- Mn substituting for Ni at the (101) twin boundary in MnP-type NiSi, one solute atom per 1.01 nm²: RPBE (remark: not checked against measurements) segregation energy at the most stable site, relative to a substitutional site in bulk NiSi (negative = favorable segregation) 0.42 eV